DFT results

- coincidence interface of Rh(111) with N-terminated TiN(111), commensurate 16:13 interface supercell, rotated 13.9°, TiN strained -0.4%/-0.4%: GGA-PBEsol (remark: not checked against measurements; an idealized interface) work of separation for cleavage within the Rh, with its interfacial layer left attached 4.82 J/m²